Computed values

Formula, System, Functional, Maximum dynamically screened moment of a d shell in the paramagnetic state [μB], Instantaneous d-shell moment (maximum over sites) [μB]
AuFe₂Zr₃, "thin (101)-oriented layer, about 9 Å thick (on the ordered crystal's own axes), with Mn for the outermost Fe", PBEsol+DMFT, 3.657, 3.778